DFT results

| compound | system | method | remark | reaction barrier referenced to the separately adsorbed reactants [eV] |
|---|---|---|---|---|
| the reaction CHCHCHCHCCHCH* + O* → CHCHCCHCHCHC* + OH* on Rh(100) | - | RPBE//rev-vdW-DF2 | - | 0.84 |
| TiBr4* + Al* → TiBr3* + AlBr* on Al-terminated Al3Ti(110) with an Al precoverage of 17.1 per nm² | slab cell with a surface area of 1.4 nm² | rev-vdW-DF2 | this method missed its lab check on clean surfaces' barriers; the surface itself rearranges; the layer rearranges into a higher form than its reference, and a lower one may exist; the path may rise further; only an estimate, as no saddle converged | 0.21 |